DFT results

* WRhCu4 (F-43m): PET-OMAD-S (machine-learned potential) Hill-averaged shear modulus G<sub>H</sub> 92.04 GPa, polycrystalline Young's modulus (Hill) 243.0 GPa, elastic stiffness constant C<sub>11</sub> 353.0 GPa, elastic stiffness constant C<sub>12</sub> 160.8 GPa, elastic stiffness constant C<sub>44</sub> 89.44 GPa, Poisson's ratio (Voigt–Reuss–Hill average) 0.320